First-principles data

La2YGa (P4/mmm) was studied in r²SCAN, where its shear modulus equals 31 GPa and its Young's modulus equals 74 GPa. Within DD-RSH-CAM with spin-orbit coupling, CsAgZrSeS2 (P21/m) is found to have a calculated band gap of 1.61 eV. Tl4HfS4 (P-1) was studied in DD-r²SCANH with spin-orbit coupling, where its calculated band gap equals 2.15 eV. Within HSEsol, BeIn15As15Se (Cm) is found to have a volume of 26.9 Å³/atom.